compound & space group & theory & volume per atom [Å^3/atom] \\
\hline
S4SiSr2 & Ama2, #40 & DFT (PBEsol) & 24.5 \\
Hf2Ti2Cu3 & P3m1 & DFT (PBEsol) & 15.4 \\